First-principles data

HCO adsorbed on (10-15)-oriented Ru precovered with ethylbenzene at 1.8 × 10¹⁴ molecules/cm² (1.69 nm² cell, PhEt: ethylbenzene) was studied in RPBE//rev-vdW-DF2 (remark: the same calculation in rev-vdW-DF2 missed its lab check on clean surfaces; the clean surface's cell may differ in width), where its ΔE_ads relative to the clean surface (positive = weaker adsorption) equals -0.11 eV.

CH3O adsorbed on (211)-oriented rhodium after prior adsorption of 1.7 C₅H₅ groups per nm² (1.78 nm² cell) was studied in RPBE//rev-vdW-DF2 (remark: the same calculation in rev-vdW-DF2 missed its lab check on clean surfaces; the search may have missed a lower arrangement of the layer; the clean surface's cell may differ in width), where its ΔE_ads relative to the clean surface (positive = weaker adsorption) equals 0.11 eV.